Calculations on Ti3Pd2PtIn3 (P-62m, No. 189) with AM05 (remark: doubtful: it includes the strain energy of another functional's geometry) yield an energy of mixing from TiPdIn and TiPtIn in the P-62m structure of 31.36 meV/atom.